reaction MoCp2Cl2(g) + 5/4 HCOOH(g) → Mo(s) + 7/4 CpH(g) + 5/2 CO(g) + 2 HCl(g) | r2SCAN+rVV10//rev-vdW-DF2 (remark: this method missed its lab check, putting depositions too far uphill) | reaction energy without zero-point or thermal corrections: 4.53 eV | thermodynamic driving force as ΔG of reaction at 200 °C, each gas at 1 bar: 1.07 eV | thermodynamic driving force as ΔG of reaction at 300 °C, each gas at 1 bar: 0.44 eV | thermodynamic driving force as ΔG of reaction at 400 °C, each gas at 1 bar: -0.18 eV